Q: What does PBE give for SnRuSe4 [Cmmm]?
A: The ΔHf is -0.06 eV atom⁻¹.

Task: estimate the PBEsol result for LiCd2Ge [F-43m].
Answer: V/N 19.0 A^3/atom

Task: estimate the GFN1-xTB (tight binding) result for Al4PAs3 [Pmm2].
Answer: Voigt–Reuss–Hill shear modulus 30.53 GPa, Hill-averaged Young's modulus 79.71 GPa, Hill-averaged Poisson ratio 0.305, Vickers hardness (empirical model) 4.610 GPa, longitudinal wave velocity of the polycrystalline aggregate 5.578 km s⁻¹ and shear sound speed (polycrystalline) 2.952 km s⁻¹

Q: What does PBE give for Ga2AlSbAs2 [P3m1]?
A: The V/N is 25.9 A^3/atom.

Task: estimate the PBEsol result for ZrTaCN [R3m].
Answer: electronic density of states near the Fermi level (within about 0.2 eV) 0.296 states/eV per atom and Fermi velocity averaged over the Fermi surface 7.628 10⁵ m/s

Q: What does LDA give for ordered Ta0.5Nb0.5Co3 [P4/mmm] (under uniaxial strain of +1% in the [100] direction)?
A: The V/N is 11.3 A^3/atom.

Q: What does MACE-MPA-0 (machine-learned potential) give for SnGe2O6 [C2] (-1% biaxial strain in the (010) plane)?
A: The V/N is 15.5 A^3/atom.

Q: What does MACE-MPA-0 (machine-learned potential) give for Au3Rh3Mn2 [P-4m2]?
A: The lowest optical-branch frequency at the BZ center (negative for an imaginary mode) is 76.27 cm-1.

Q: What does PBEsol give for GaCuSSe [P3m1] (under uniaxial strain of -0.75% in the [0001] direction)?
A: The electronic density of states near the Fermi level (within about 0.2 eV) is 0.241 states/eV per atom, the Fermi velocity averaged over the Fermi surface is 2.436 10⁵ m/s, the elastic strain energy is 0.416 meV/atom and the applied uniaxial stress (σ > 0 for tension) is -0.865 GPa.

Q: What does PBE+D3(BJ) give for ordered In0.75Ga0.25Se [P3m1] (-1.5% strain along [1-100], no Poisson relaxation)?
A: The electron band mass is 0.08 m0.

Task: estimate the SCAN result for PtPd3SiGe3 [Pm] (remark: doubtful: it includes the strain energy of another functional's geometry).
Answer: ΔHf -0.58 eV atom⁻¹

Task: estimate the SevenNet-0 (machine-learned potential) result for V7Ta3Ge6 [P-62m] ((10-10) biaxial strain, ε = +1.5%).
Answer: V/N 15.1 A^3/atom